Relaxed structures from a DFT study of an adlayer of atomic P on Al/Cu-terminated η2-CuAl(001) (axes b < c < a)

They can include metastable forms and reference structures, such as a clean host or a free molecule. Learned potentials proposed many of the starting structures, and made any amorphous part.

A slab (Al60Cu55P), relaxed in rev-vdW-DF2 with the first 80 atoms held:
116
Lattice="11.861 0 0 -5.7262 10.3872 0 0 0 27.5" pbc="T T F"
Al 3.222 1.439 6
Cu 5.719 1.651 6.026
Al -0.295 3.516 6
Cu 2.202 3.728 6.026
Al 8.048 5.594 6
Cu -1.315 5.806 6.026
Al 4.531 7.671 6
Cu 7.028 7.883 6.026
Al 1.013 9.749 6
Cu 3.511 9.961 6.026
Al 8.217 1.863 6.053
Al 4.699 3.94 6.053
Al 1.182 6.018 6.053
Al -2.335 8.095 6.053
Al 6.008 10.173 6.053
Cu 1.074 1.818 7.314
Cu 9.417 3.895 7.314
Cu 5.9 5.973 7.314
Cu 2.382 8.05 7.314
Cu -1.135 10.128 7.314
Cu 10.333 1.429 7.399
Cu 6.815 3.507 7.399
Cu 3.298 5.584 7.399
Cu -0.219 7.662 7.399
Cu -3.737 9.739 7.399
Al 5.745 1.694 8.638
Al 2.228 3.772 8.638
Al -1.29 5.849 8.638
Al 7.054 7.926 8.638
Al 3.536 10.004 8.638
Al 2.954 0.985 8.86
Al -0.563 3.063 8.86
Al 7.78 5.14 8.86
Al 4.263 7.217 8.86
Al 0.745 9.295 8.86
Al 0.163 0.276 9.083
Al 8.507 2.353 9.083
Al 4.989 4.431 9.083
Al 1.472 6.508 9.083
Al -2.046 8.586 9.083
Cu 7.436 0.541 10.321
Cu 3.919 2.618 10.321
Cu 0.401 4.696 10.321
Cu -3.116 6.773 10.321
Cu 5.227 8.851 10.321
Cu 4.834 0.152 10.406
Cu 1.317 2.229 10.406
Cu -2.201 4.307 10.406
Cu 6.143 6.384 10.406
Cu 2.625 8.462 10.406
Al 9.552 0.107 11.668
Cu 0.189 0.319 11.694
Al 2.686 0.531 11.72
Al 6.035 2.185 11.668
Cu 8.532 2.397 11.694
Al -0.832 2.608 11.72
Al 2.517 4.262 11.668
Cu 5.015 4.474 11.694
Al 7.512 4.686 11.72
Al -1 6.34 11.668
Cu 1.497 6.551 11.694
Al 3.995 6.763 11.72
Al -4.518 8.417 11.668
Cu -2.02 8.629 11.694
Al 0.477 8.841 11.72
Cu 7.404 0.486 12.982
Cu 3.886 2.564 12.982
Cu 0.369 4.641 12.982
Cu -3.148 6.718 12.982
Cu 5.195 8.796 12.982
Cu 4.802 0.097 13.067
Cu 1.284 2.175 13.067
Cu -2.233 4.252 13.067
Cu 6.111 6.33 13.067
Cu 2.593 8.407 13.067
Al 0.214 0.362 14.305
Al 8.557 2.44 14.305
Al 5.04 4.517 14.305
Al 1.523 6.595 14.305
Al -1.995 8.672 14.305
Al 2.252 3.852 14.521
Al -1.24 5.917 14.529
Al 7.089 8.003 14.529
Al 3.595 10.064 14.52
Al 5.743 1.692 14.575
Al 2.931 1.032 14.735
Al 0.797 9.298 14.735
Al -0.543 3.11 14.76
Al 7.821 5.208 14.758
Al 4.294 7.258 14.76
Cu 6.737 3.373 15.941
Cu 7.679 0.925 16.054
Cu 10.23 1.286 16.107
Cu 4.14 3.016 16.055
Cu 3.224 5.424 16.106
Cu -0.31 7.527 16.088
Cu -3.809 9.593 16.088
Cu 0.656 5.125 16.185
Cu -2.862 7.201 16.19
Cu 5.482 9.28 16.184
Al 0.601 0.994 17.114
Al 1.891 7.237 17.114
Al -1.608 9.325 17.15
Cu 3.086 1.152 17.251
Al 8.877 2.965 17.326
Cu -0.488 3.2 17.275
Al 2.018 3.384 17.312
Al 5.348 5.048 17.328
Cu 7.864 5.28 17.27
Al -1.537 5.413 17.285
Cu 4.349 7.349 17.275
Al 6.794 7.498 17.285
Cu 0.83 9.49 17.252
Al 3.3 9.633 17.312
Al 5.603 1.452 17.481
P 6.749 3.386 18.492

A slab (Al60Cu55P), relaxed in rev-vdW-DF2 with the first 80 atoms held:
116
Lattice="11.861 0 0 -5.7262 10.3872 0 0 0 27.5" pbc="T T F"
Al 3.222 1.439 6
Cu 5.719 1.651 6.026
Al -0.295 3.516 6
Cu 2.202 3.728 6.026
Al 8.048 5.594 6
Cu -1.315 5.806 6.026
Al 4.531 7.671 6
Cu 7.028 7.883 6.026
Al 1.013 9.749 6
Cu 3.511 9.961 6.026
Al 8.217 1.863 6.053
Al 4.699 3.94 6.053
Al 1.182 6.018 6.053
Al -2.335 8.095 6.053
Al 6.008 10.173 6.053
Cu 1.074 1.818 7.314
Cu 9.417 3.895 7.314
Cu 5.9 5.973 7.314
Cu 2.382 8.05 7.314
Cu -1.135 10.128 7.314
Cu 10.333 1.429 7.399
Cu 6.815 3.507 7.399
Cu 3.298 5.584 7.399
Cu -0.219 7.662 7.399
Cu -3.737 9.739 7.399
Al 5.745 1.694 8.638
Al 2.228 3.772 8.638
Al -1.29 5.849 8.638
Al 7.054 7.926 8.638
Al 3.536 10.004 8.638
Al 2.954 0.985 8.86
Al -0.563 3.063 8.86
Al 7.78 5.14 8.86
Al 4.263 7.217 8.86
Al 0.745 9.295 8.86
Al 0.163 0.276 9.083
Al 8.507 2.353 9.083
Al 4.989 4.431 9.083
Al 1.472 6.508 9.083
Al -2.046 8.586 9.083
Cu 7.436 0.541 10.321
Cu 3.919 2.618 10.321
Cu 0.401 4.696 10.321
Cu -3.116 6.773 10.321
Cu 5.227 8.851 10.321
Cu 4.834 0.152 10.406
Cu 1.317 2.229 10.406
Cu -2.201 4.307 10.406
Cu 6.143 6.384 10.406
Cu 2.625 8.462 10.406
Al 9.552 0.107 11.668
Cu 0.189 0.319 11.694
Al 2.686 0.531 11.72
Al 6.035 2.185 11.668
Cu 8.532 2.397 11.694
Al -0.832 2.608 11.72
Al 2.517 4.262 11.668
Cu 5.015 4.474 11.694
Al 7.512 4.686 11.72
Al -1 6.34 11.668
Cu 1.497 6.551 11.694
Al 3.995 6.763 11.72
Al -4.518 8.417 11.668
Cu -2.02 8.629 11.694
Al 0.477 8.841 11.72
Cu 7.404 0.486 12.982
Cu 3.886 2.564 12.982
Cu 0.369 4.641 12.982
Cu -3.148 6.718 12.982
Cu 5.195 8.796 12.982
Cu 4.802 0.097 13.067
Cu 1.284 2.175 13.067
Cu -2.233 4.252 13.067
Cu 6.111 6.33 13.067
Cu 2.593 8.407 13.067
Al 0.214 0.362 14.305
Al 8.557 2.44 14.305
Al 5.04 4.517 14.305
Al 1.523 6.595 14.305
Al -1.995 8.672 14.305
Al 5.773 1.743 14.543
Al 2.251 3.859 14.517
Al -1.244 5.905 14.521
Al 7.08 7.994 14.521
Al 3.602 10.067 14.517
Al 2.991 1.046 14.806
Al -0.535 3.105 14.754
Al 7.813 5.195 14.761
Al 4.286 7.263 14.754
Al 0.781 9.357 14.806
Cu -0.307 7.515 16.034
Cu -3.824 9.592 16.034
Cu 7.697 0.956 16.118
Cu 10.259 1.279 16.082
Cu 4.155 3.047 16.117
Cu 6.742 3.384 16.07
Cu 3.2 5.448 16.082
Cu 0.659 5.124 16.196
Cu -2.892 7.155 16.151
Cu 5.476 9.283 16.196
Al 0.621 0.961 17.145
Al 8.934 3.046 17.138
Al 5.388 5.141 17.137
Al 1.849 7.241 17.145
Cu -0.451 3.191 17.263
Al 2.03 3.357 17.318
Cu 7.86 5.278 17.286
Al -1.513 5.454 17.313
Cu 4.319 7.379 17.263
Al 6.814 7.541 17.313
Al -1.777 9.042 17.278
Al 3.268 9.632 17.318
Cu 3.123 1.079 17.36
Al 5.659 1.55 17.365
Cu 0.744 9.489 17.36
P 4.785 0.071 18.918

A slab (Al60Cu55P3), relaxed in rev-vdW-DF2 with the first 80 atoms held:
118
Lattice="11.861 0 0 -5.7262 10.3872 0 0 0 27.5" pbc="T T F"
Al 3.222 1.439 6
Cu 5.719 1.651 6.026
Al -0.295 3.516 6
Cu 2.202 3.728 6.026
Al 8.048 5.594 6
Cu -1.315 5.806 6.026
Al 4.531 7.671 6
Cu 7.028 7.883 6.026
Al 1.013 9.749 6
Cu 3.511 9.961 6.026
Al 8.217 1.863 6.053
Al 4.699 3.94 6.053
Al 1.182 6.018 6.053
Al -2.335 8.095 6.053
Al 6.008 10.173 6.053
Cu 1.074 1.818 7.314
Cu 9.417 3.895 7.314
Cu 5.9 5.973 7.314
Cu 2.382 8.05 7.314
Cu -1.135 10.128 7.314
Cu 10.333 1.429 7.399
Cu 6.815 3.507 7.399
Cu 3.298 5.584 7.399
Cu -0.219 7.662 7.399
Cu -3.737 9.739 7.399
Al 5.745 1.694 8.638
Al 2.228 3.772 8.638
Al -1.29 5.849 8.638
Al 7.054 7.926 8.638
Al 3.536 10.004 8.638
Al 2.954 0.985 8.86
Al -0.563 3.063 8.86
Al 7.78 5.14 8.86
Al 4.263 7.217 8.86
Al 0.745 9.295 8.86
Al 0.163 0.276 9.083
Al 8.507 2.353 9.083
Al 4.989 4.431 9.083
Al 1.472 6.508 9.083
Al -2.046 8.586 9.083
Cu 7.436 0.541 10.321
Cu 3.919 2.618 10.321
Cu 0.401 4.696 10.321
Cu -3.116 6.773 10.321
Cu 5.227 8.851 10.321
Cu 4.834 0.152 10.406
Cu 1.317 2.229 10.406
Cu -2.201 4.307 10.406
Cu 6.143 6.384 10.406
Cu 2.625 8.462 10.406
Al 9.552 0.107 11.668
Cu 0.189 0.319 11.694
Al 2.686 0.531 11.72
Al 6.035 2.185 11.668
Cu 8.532 2.397 11.694
Al -0.832 2.608 11.72
Al 2.517 4.262 11.668
Cu 5.015 4.474 11.694
Al 7.512 4.686 11.72
Al -1 6.34 11.668
Cu 1.497 6.551 11.694
Al 3.995 6.763 11.72
Al -4.518 8.417 11.668
Cu -2.02 8.629 11.694
Al 0.477 8.841 11.72
Cu 7.404 0.486 12.982
Cu 3.886 2.564 12.982
Cu 0.369 4.641 12.982
Cu -3.148 6.718 12.982
Cu 5.195 8.796 12.982
Cu 4.802 0.097 13.067
Cu 1.284 2.175 13.067
Cu -2.233 4.252 13.067
Cu 6.111 6.33 13.067
Cu 2.593 8.407 13.067
Al 0.214 0.362 14.305
Al 8.557 2.44 14.305
Al 5.04 4.517 14.305
Al 1.523 6.595 14.305
Al -1.995 8.672 14.305
Al 5.794 1.769 14.501
Al -1.248 5.928 14.501
Al 2.23 3.776 14.565
Al 7.078 7.92 14.554
Al 3.519 10.022 14.554
Al 3.007 1.008 14.74
Al -0.569 3.119 14.74
Al 7.815 5.136 14.732
Al 4.273 7.235 14.708
Al 0.725 9.324 14.732
Cu 10.264 1.275 15.968
Cu 3.216 5.444 15.966
Cu 5.432 9.196 15.997
Cu -3.838 9.603 15.968
Cu 7.65 0.931 16.064
Cu 4.152 2.979 16.074
Cu 6.713 3.342 16.143
Cu 0.606 5.073 16.075
Cu -2.876 7.148 16.064
Cu -0.311 7.491 16.143
Cu 2.979 1.168 17.283
Al 5.499 1.257 17.284
Al 8.869 3.006 17.322
Cu -0.413 3.172 17.284
Al 5.377 5.067 17.339
Cu 7.835 5.307 17.257
Al -1.552 5.422 17.284
Al 1.844 7.153 17.342
Cu 4.37 7.396 17.253
Al -1.646 9.218 17.32
Cu 0.867 9.422 17.257
Al 0.497 0.838 17.446
Al 2.078 3.517 17.481
Al 6.894 7.649 17.469
Al 3.371 9.729 17.469
P 10.191 1.343 18.501
P 3.247 5.493 18.486
P -3.74 9.572 18.5

A slab (Al60Cu55P3), relaxed in rev-vdW-DF2 with the first 80 atoms held:
118
Lattice="11.861 0 0 -5.7262 10.3872 0 0 0 27.5" pbc="T T F"
Al 3.222 1.439 6
Cu 5.719 1.651 6.026
Al -0.295 3.516 6
Cu 2.202 3.728 6.026
Al 8.048 5.594 6
Cu -1.315 5.806 6.026
Al 4.531 7.671 6
Cu 7.028 7.883 6.026
Al 1.013 9.749 6
Cu 3.511 9.961 6.026
Al 8.217 1.863 6.053
Al 4.699 3.94 6.053
Al 1.182 6.018 6.053
Al -2.335 8.095 6.053
Al 6.008 10.173 6.053
Cu 1.074 1.818 7.314
Cu 9.417 3.895 7.314
Cu 5.9 5.973 7.314
Cu 2.382 8.05 7.314
Cu -1.135 10.128 7.314
Cu 10.333 1.429 7.399
Cu 6.815 3.507 7.399
Cu 3.298 5.584 7.399
Cu -0.219 7.662 7.399
Cu -3.737 9.739 7.399
Al 5.745 1.694 8.638
Al 2.228 3.772 8.638
Al -1.29 5.849 8.638
Al 7.054 7.926 8.638
Al 3.536 10.004 8.638
Al 2.954 0.985 8.86
Al -0.563 3.063 8.86
Al 7.78 5.14 8.86
Al 4.263 7.217 8.86
Al 0.745 9.295 8.86
Al 0.163 0.276 9.083
Al 8.507 2.353 9.083
Al 4.989 4.431 9.083
Al 1.472 6.508 9.083
Al -2.046 8.586 9.083
Cu 7.436 0.541 10.321
Cu 3.919 2.618 10.321
Cu 0.401 4.696 10.321
Cu -3.116 6.773 10.321
Cu 5.227 8.851 10.321
Cu 4.834 0.152 10.406
Cu 1.317 2.229 10.406
Cu -2.201 4.307 10.406
Cu 6.143 6.384 10.406
Cu 2.625 8.462 10.406
Al 9.552 0.107 11.668
Cu 0.189 0.319 11.694
Al 2.686 0.531 11.72
Al 6.035 2.185 11.668
Cu 8.532 2.397 11.694
Al -0.832 2.608 11.72
Al 2.517 4.262 11.668
Cu 5.015 4.474 11.694
Al 7.512 4.686 11.72
Al -1 6.34 11.668
Cu 1.497 6.551 11.694
Al 3.995 6.763 11.72
Al -4.518 8.417 11.668
Cu -2.02 8.629 11.694
Al 0.477 8.841 11.72
Cu 7.404 0.486 12.982
Cu 3.886 2.564 12.982
Cu 0.369 4.641 12.982
Cu -3.148 6.718 12.982
Cu 5.195 8.796 12.982
Cu 4.802 0.097 13.067
Cu 1.284 2.175 13.067
Cu -2.233 4.252 13.067
Cu 6.111 6.33 13.067
Cu 2.593 8.407 13.067
Al 0.214 0.362 14.305
Al 8.557 2.44 14.305
Al 5.04 4.517 14.305
Al 1.523 6.595 14.305
Al -1.995 8.672 14.305
Al 2.221 3.798 14.54
Al -1.251 5.917 14.496
Al 7.088 8.013 14.488
Al 3.608 10.08 14.497
Al 5.745 1.664 14.589
Al -0.579 3.093 14.73
Al 7.806 5.213 14.748
Al 2.965 0.994 14.761
Al 4.306 7.275 14.759
Al 0.798 9.306 14.79
Cu 6.74 3.382 15.937
Cu 7.669 0.918 16.045
Cu 4.135 2.979 15.986
Cu 3.207 5.443 15.96
Cu -3.845 9.581 16.047
Cu 10.243 1.272 16.115
Cu 0.624 5.07 16.052
Cu -0.296 7.48 16.071
Cu -2.901 7.118 16.156
Cu 5.444 9.269 16.188
Al 0.65 0.996 17.146
Al 6.764 7.483 17.233
Cu 3.159 1.105 17.324
Al 8.92 2.951 17.337
Cu -0.435 3.19 17.256
Cu 7.825 5.259 17.302
Al -1.5 5.407 17.287
Cu 4.307 7.335 17.292
Al -1.806 9.007 17.278
Al 3.2 9.574 17.267
Al 5.304 4.995 17.416
Al 1.762 7.157 17.376
Cu 0.714 9.511 17.361
Al 5.712 1.664 17.533
Al 2.116 3.486 17.464
P 3.134 5.492 18.506
P 6.904 3.483 18.602
P 4.745 0.038 18.895

A slab (Al60Cu55P3), relaxed in rev-vdW-DF2 with the first 80 atoms held:
118
Lattice="11.861 0 0 -5.7262 10.3872 0 0 0 27.5" pbc="T T F"
Al 3.222 1.439 6
Cu 5.719 1.651 6.026
Al -0.295 3.516 6
Cu 2.202 3.728 6.026
Al 8.048 5.594 6
Cu -1.315 5.806 6.026
Al 4.531 7.671 6
Cu 7.028 7.883 6.026
Al 1.013 9.749 6
Cu 3.511 9.961 6.026
Al 8.217 1.863 6.053
Al 4.699 3.94 6.053
Al 1.182 6.018 6.053
Al -2.335 8.095 6.053
Al 6.008 10.173 6.053
Cu 1.074 1.818 7.314
Cu 9.417 3.895 7.314
Cu 5.9 5.973 7.314
Cu 2.382 8.05 7.314
Cu -1.135 10.128 7.314
Cu 10.333 1.429 7.399
Cu 6.815 3.507 7.399
Cu 3.298 5.584 7.399
Cu -0.219 7.662 7.399
Cu -3.737 9.739 7.399
Al 5.745 1.694 8.638
Al 2.228 3.772 8.638
Al -1.29 5.849 8.638
Al 7.054 7.926 8.638
Al 3.536 10.004 8.638
Al 2.954 0.985 8.86
Al -0.563 3.063 8.86
Al 7.78 5.14 8.86
Al 4.263 7.217 8.86
Al 0.745 9.295 8.86
Al 0.163 0.276 9.083
Al 8.507 2.353 9.083
Al 4.989 4.431 9.083
Al 1.472 6.508 9.083
Al -2.046 8.586 9.083
Cu 7.436 0.541 10.321
Cu 3.919 2.618 10.321
Cu 0.401 4.696 10.321
Cu -3.116 6.773 10.321
Cu 5.227 8.851 10.321
Cu 4.834 0.152 10.406
Cu 1.317 2.229 10.406
Cu -2.201 4.307 10.406
Cu 6.143 6.384 10.406
Cu 2.625 8.462 10.406
Al 9.552 0.107 11.668
Cu 0.189 0.319 11.694
Al 2.686 0.531 11.72
Al 6.035 2.185 11.668
Cu 8.532 2.397 11.694
Al -0.832 2.608 11.72
Al 2.517 4.262 11.668
Cu 5.015 4.474 11.694
Al 7.512 4.686 11.72
Al -1 6.34 11.668
Cu 1.497 6.551 11.694
Al 3.995 6.763 11.72
Al -4.518 8.417 11.668
Cu -2.02 8.629 11.694
Al 0.477 8.841 11.72
Cu 7.404 0.486 12.982
Cu 3.886 2.564 12.982
Cu 0.369 4.641 12.982
Cu -3.148 6.718 12.982
Cu 5.195 8.796 12.982
Cu 4.802 0.097 13.067
Cu 1.284 2.175 13.067
Cu -2.233 4.252 13.067
Cu 6.111 6.33 13.067
Cu 2.593 8.407 13.067
Al 0.214 0.362 14.305
Al 8.557 2.44 14.305
Al 5.04 4.517 14.305
Al 1.523 6.595 14.305
Al -1.995 8.672 14.305
Al 5.802 1.7 14.548
Al 2.205 3.824 14.548
Al -1.205 5.921 14.498
Al 3.558 10.113 14.498
Al 7.031 7.889 14.613
Al 2.976 1.022 14.701
Al -0.579 3.115 14.756
Al 7.839 5.156 14.771
Al 4.248 7.277 14.771
Al 0.798 9.307 14.756
Cu -3.808 9.618 15.925
Cu 4.111 2.944 15.954
Cu 6.714 3.366 15.994
Cu 3.224 5.428 15.994
Cu -2.879 7.147 16.045
Cu 5.44 9.239 16.044
Cu 10.243 1.269 16.117
Cu -0.317 7.506 16.117
Cu 7.686 0.971 16.229
Cu 0.657 5.122 16.229
Al 8.863 3.091 17.14
Al 1.945 7.176 17.14
Cu 3.027 1.109 17.214
Al 0.512 0.917 17.321
Cu -0.494 3.198 17.283
Cu 7.695 5.348 17.327
Al -1.589 5.456 17.298
Cu 4.485 7.244 17.327
Al -1.652 9.201 17.321
Cu 0.831 9.421 17.283
Al 3.337 9.553 17.298
Al 5.538 1.307 17.425
Al 1.989 3.404 17.426
Al 5.121 4.654 17.504
Al 7.032 7.89 17.513
P -3.728 9.753 18.57
P 4.037 2.819 18.683
P 6.077 6.274 18.88

A slab (Al60Cu55P3), relaxed in rev-vdW-DF2 with the first 80 atoms held:
118
Lattice="11.861 0 0 -5.7262 10.3872 0 0 0 27.5" pbc="T T F"
Al 3.222 1.439 6
Cu 5.719 1.651 6.026
Al -0.295 3.516 6
Cu 2.202 3.728 6.026
Al 8.048 5.594 6
Cu -1.315 5.806 6.026
Al 4.531 7.671 6
Cu 7.028 7.883 6.026
Al 1.013 9.749 6
Cu 3.511 9.961 6.026
Al 8.217 1.863 6.053
Al 4.699 3.94 6.053
Al 1.182 6.018 6.053
Al -2.335 8.095 6.053
Al 6.008 10.173 6.053
Cu 1.074 1.818 7.314
Cu 9.417 3.895 7.314
Cu 5.9 5.973 7.314
Cu 2.382 8.05 7.314
Cu -1.135 10.128 7.314
Cu 10.333 1.429 7.399
Cu 6.815 3.507 7.399
Cu 3.298 5.584 7.399
Cu -0.219 7.662 7.399
Cu -3.737 9.739 7.399
Al 5.745 1.694 8.638
Al 2.228 3.772 8.638
Al -1.29 5.849 8.638
Al 7.054 7.926 8.638
Al 3.536 10.004 8.638
Al 2.954 0.985 8.86
Al -0.563 3.063 8.86
Al 7.78 5.14 8.86
Al 4.263 7.217 8.86
Al 0.745 9.295 8.86
Al 0.163 0.276 9.083
Al 8.507 2.353 9.083
Al 4.989 4.431 9.083
Al 1.472 6.508 9.083
Al -2.046 8.586 9.083
Cu 7.436 0.541 10.321
Cu 3.919 2.618 10.321
Cu 0.401 4.696 10.321
Cu -3.116 6.773 10.321
Cu 5.227 8.851 10.321
Cu 4.834 0.152 10.406
Cu 1.317 2.229 10.406
Cu -2.201 4.307 10.406
Cu 6.143 6.384 10.406
Cu 2.625 8.462 10.406
Al 9.552 0.107 11.668
Cu 0.189 0.319 11.694
Al 2.686 0.531 11.72
Al 6.035 2.185 11.668
Cu 8.532 2.397 11.694
Al -0.832 2.608 11.72
Al 2.517 4.262 11.668
Cu 5.015 4.474 11.694
Al 7.512 4.686 11.72
Al -1 6.34 11.668
Cu 1.497 6.551 11.694
Al 3.995 6.763 11.72
Al -4.518 8.417 11.668
Cu -2.02 8.629 11.694
Al 0.477 8.841 11.72
Cu 7.404 0.486 12.982
Cu 3.886 2.564 12.982
Cu 0.369 4.641 12.982
Cu -3.148 6.718 12.982
Cu 5.195 8.796 12.982
Cu 4.802 0.097 13.067
Cu 1.284 2.175 13.067
Cu -2.233 4.252 13.067
Cu 6.111 6.33 13.067
Cu 2.593 8.407 13.067
Al 0.214 0.362 14.305
Al 8.557 2.44 14.305
Al 5.04 4.517 14.305
Al 1.523 6.595 14.305
Al -1.995 8.672 14.305
Al 5.751 1.704 14.54
Al -1.258 5.945 14.504
Al 7.122 8 14.504
Al 2.223 3.784 14.553
Al 3.55 10.006 14.553
Al 2.953 0.979 14.709
Al -0.581 3.123 14.738
Al 4.323 7.231 14.738
Al 0.74 9.291 14.71
Al 7.82 5.207 14.77
Cu 7.652 0.903 15.988
Cu 10.246 1.282 15.979
Cu 4.131 2.983 15.988
Cu 6.727 3.357 15.968
Cu 3.211 5.437 15.979
Cu 0.609 5.065 16.068
Cu -0.293 7.496 16.125
Cu 5.45 9.211 16.068
Cu -3.847 9.594 16.125
Cu -2.87 7.19 16.204
Al -1.597 9.345 17.128
Cu 3.055 1.182 17.241
Cu 0.869 9.479 17.241
Cu -0.456 3.188 17.286
Cu 7.841 5.244 17.316
Al -1.546 5.386 17.261
Cu 4.321 7.373 17.286
Al 6.771 7.479 17.261
Al 0.593 0.899 17.367
Al 8.877 2.922 17.427
Al 5.308 5.03 17.427
Al 1.809 7.186 17.367
Al 5.592 1.435 17.455
Al 2.092 3.486 17.48
Al 3.351 9.748 17.48
P 10.351 1.247 18.511
P 6.727 3.358 18.522
P 3.129 5.512 18.511

A slab (Al60Cu55P5), relaxed in rev-vdW-DF2 with the first 80 atoms held:
120
Lattice="11.861 0 0 -5.7262 10.3872 0 0 0 27.5" pbc="T T F"
Al 3.222 1.439 6
Cu 5.719 1.651 6.026
Al -0.295 3.516 6
Cu 2.202 3.728 6.026
Al 8.048 5.594 6
Cu -1.315 5.806 6.026
Al 4.531 7.671 6
Cu 7.028 7.883 6.026
Al 1.013 9.749 6
Cu 3.511 9.961 6.026
Al 8.217 1.863 6.053
Al 4.699 3.94 6.053
Al 1.182 6.018 6.053
Al -2.335 8.095 6.053
Al 6.008 10.173 6.053
Cu 1.074 1.818 7.314
Cu 9.417 3.895 7.314
Cu 5.9 5.973 7.314
Cu 2.382 8.05 7.314
Cu -1.135 10.128 7.314
Cu 10.333 1.429 7.399
Cu 6.815 3.507 7.399
Cu 3.298 5.584 7.399
Cu -0.219 7.662 7.399
Cu -3.737 9.739 7.399
Al 5.745 1.694 8.638
Al 2.228 3.772 8.638
Al -1.29 5.849 8.638
Al 7.054 7.926 8.638
Al 3.536 10.004 8.638
Al 2.954 0.985 8.86
Al -0.563 3.063 8.86
Al 7.78 5.14 8.86
Al 4.263 7.217 8.86
Al 0.745 9.295 8.86
Al 0.163 0.276 9.083
Al 8.507 2.353 9.083
Al 4.989 4.431 9.083
Al 1.472 6.508 9.083
Al -2.046 8.586 9.083
Cu 7.436 0.541 10.321
Cu 3.919 2.618 10.321
Cu 0.401 4.696 10.321
Cu -3.116 6.773 10.321
Cu 5.227 8.851 10.321
Cu 4.834 0.152 10.406
Cu 1.317 2.229 10.406
Cu -2.201 4.307 10.406
Cu 6.143 6.384 10.406
Cu 2.625 8.462 10.406
Al 9.552 0.107 11.668
Cu 0.189 0.319 11.694
Al 2.686 0.531 11.72
Al 6.035 2.185 11.668
Cu 8.532 2.397 11.694
Al -0.832 2.608 11.72
Al 2.517 4.262 11.668
Cu 5.015 4.474 11.694
Al 7.512 4.686 11.72
Al -1 6.34 11.668
Cu 1.497 6.551 11.694
Al 3.995 6.763 11.72
Al -4.518 8.417 11.668
Cu -2.02 8.629 11.694
Al 0.477 8.841 11.72
Cu 7.404 0.486 12.982
Cu 3.886 2.564 12.982
Cu 0.369 4.641 12.982
Cu -3.148 6.718 12.982
Cu 5.195 8.796 12.982
Cu 4.802 0.097 13.067
Cu 1.284 2.175 13.067
Cu -2.233 4.252 13.067
Cu 6.111 6.33 13.067
Cu 2.593 8.407 13.067
Al 0.214 0.362 14.305
Al 8.557 2.44 14.305
Al 5.04 4.517 14.305
Al 1.523 6.595 14.305
Al -1.995 8.672 14.305
Al 5.782 1.726 14.517
Al 2.245 3.82 14.518
Al 3.576 10.105 14.472
Al -1.263 5.823 14.579
Al 7.028 7.918 14.579
Al 2.976 1.019 14.709
Al 0.81 9.337 14.748
Al -0.547 3.082 14.791
Al 7.799 5.164 14.811
Al 4.249 7.273 14.772
Cu -3.819 9.616 15.944
Cu 4.088 2.944 15.985
Cu 6.707 3.352 15.978
Cu 3.203 5.432 16.022
Cu -2.901 7.122 15.981
Cu -0.287 7.528 15.959
Cu 5.447 9.22 16.044
Cu 10.239 1.25 16.086
Cu 0.64 5.068 16.09
Cu 7.654 0.889 16.198
Cu 3.028 1.077 17.252
Al 8.731 2.863 17.25
Cu 0.79 9.42 17.325
Al 3.327 9.488 17.254
Al 0.472 0.96 17.353
Al 5.527 1.332 17.406
Cu -0.575 3.263 17.381
Al 1.933 3.405 17.425
Al 1.918 7.065 17.369
Cu 4.461 7.234 17.352
Al -1.708 9.143 17.414
Al 5.181 4.654 17.496
Cu 7.817 5.283 17.453
Al -1.385 5.816 17.538
Al 7.059 7.827 17.495
P -0.119 7.612 18.594
P -3.821 9.765 18.576
P 4.011 2.847 18.653
P -2.24 4.171 18.925
P 6.051 6.288 18.898
